First-principles data

Calculations on a Ga atom (neighbours O at 1.80, 1.81 and 1.88 Å; H at 1.61 Å; nearest metal Ga at 3.01 Å; 1.61 Å from the defect) at an O vacancy holding one H (charge +1; as H on metal; the missing O was bonded to 2 In and 1 Ga; nearest metals Ga at 1.8 Å, In at 2.0 Å, In at 2.4 Å, Zn at 3.2 Å and Zn at 3.3 Å) in amorphous InGaZnO4 (cooled at 3 K/ps) with r²SCAN ΔSCF (remark: not checked against measurements; a learned potential made the glass; without the cell's charged background, about 0.2 eV higher per unit of positive charge) yield a core-level Ga 2p binding-energy shift (relative to its element's mean in the defect-free film) of 0.45 eV.